Computed values

* AgLaMgCa in F-43m: WC (remark: doubtful: it includes the strain energy of another functional's geometry) heat of formation -0.15 eV atom⁻¹
* InTl2KBr4 in P2/m: DFT-PBEsol heat of formation -1.08 eV atom⁻¹
* Ta3Ti2 in I4/mmm: DFT (LDA) (remark: doubtful: it includes the strain energy of another functional's geometry) heat of formation 0.11 eV atom⁻¹
* Sc3CuIn2Al3 in P-62m: DFT-r2SCAN heat of formation -0.48 eV atom⁻¹